Within PET-OMat-S (machine-learned potential), TiSn₂Se₅Te (#156) (remark: doubtful: it includes the strain energy of another functional's geometry) is found to have a formation energy of -0.50 eV per atom.

Within HSE06, NbHf₂ScC₄ (#10) (remark: doubtful: it includes the strain energy of another functional's geometry) is found to have a formation energy of -0.91 eV per atom.

Within WC, B₅N₄As (#44) (remark: doubtful: it includes the strain energy of another functional's geometry) is found to have a formation energy of -0.84 eV per atom.

Pd2Al3 (P63/mmc) was studied in rev-vdW-DF2, where its formation energy equals -0.59 eV per atom.